{"formula": "alpha-quartz SiO2", "sg": "P3221", "case": "F_O–B_Si center, charge -1, spin 1/2, about C1 symmetry, nucleus: O with 2 Si at 1.60 to 1.65 Å, 1.65 Å from the atom with the most spin, the lower in isotropic coupling's size of 2 such", "xc": "HSE06 hybrid DFT", "remark": "this charge is never the stable one", "net p spin on the atom (in its PAW sphere) [electrons]": 0.026}
{"formula": "monoclinic HfO2", "sg": "P21/c", "case": "point defect Fe_Hf, charge -1, spin 5/2, about C1 symmetry, nucleus: O with 3 Hf at 2.11 to 2.23 Å and 1 Fe at 2.20 Å, 2.2 Å from the atom with the most spin", "xc": "HSE06 hybrid DFT", "net p spin on the atom (in its PAW sphere) [electrons]": 0.058}